Within GGA-PBE, a sheet of Sc4SeTe4S (remark: doubtful: the cell and its end members may not have kept one structure) is found to have an energy of mixing from Sc4SeTe5 and Sc4SeS5 as such sheets of 13.85 meV/atom.